Simulation summary

BaGa2Se4 (space group No. 66)
functional: GGA-PBE
formation energy: -1.1 eV per atom

ScNb3O6 (space group P6322)
functional: GGA-PBE
formation energy: -2.7 eV per atom